Calculated properties

SiPh(OMe)3 adsorbed on dried amorphous SiO2, with strained, exposed Si and 1.4 free OH per nm², not dissociated, surface concentration 0.69E14 cm-2 | ωB97M-V//r²SCAN+rVV10 (remark: the same calculation in r2SCAN+rVV10 missed its lab check; one small patch, and a learned potential made the glass; the surface is metastable, as it has a lower form; at best metastable, as a reacted form is lower in r2SCAN+rVV10) | electronic adsorption energy ΔE_ads, exothermic negative: -1.86 eV